amorphous InGaZnO4, O atom (neighbours Ga at 1.97 Å (which has 4 O), Ga at 1.99 Å (4 O), Ga at 2.02 Å (4 O), Zn at 2.20 Å (5 O); 2.43 Å from the defect) at an O vacancy (charge +2; the missing O was bonded to 1 Ga and 2 Zn; nearest metals Zn at 1.9 Å, Ga at 2.1 Å, Zn at 2.6 Å, Zn at 2.8 Å and Zn at 3.3 Å), 1 eV broadening applied, energy calibrant: measured ZnO peak
functional: LAK with a full core hole on r2SCAN geometries
remark: such values missed their lab check; a learned potential made the glass
O K-edge onset energy (σ = 0.25 Mb): 532.37 eV
absorption-weighted mean photon energy ⟨E⟩ at the O K edge from 528 to 548 eV: 538.57 eV
position of the 1st of 3 absorption peaks at the O K edge: 533.7 eV
energy of the 2nd of 3 peaks in the O K-edge XANES: 539.4 eV
position of the 3rd of 3 oxygen K-edge X-ray absorption peaks: 543.5 eV